Formula	Space group	Method	Shear modulus (Hill average) [GPa]	Young's modulus (Hill average) [GPa]	Elastic constant C11 [GPa]	Elastic constant C12 [GPa]	Elastic constant C13 [GPa]	Elastic constant C33 [GPa]
HgLi4N2	R-3m	PET-OMAD-S (machine-learned potential)	46.53	113.3	120.1	22.31	28.44	230.2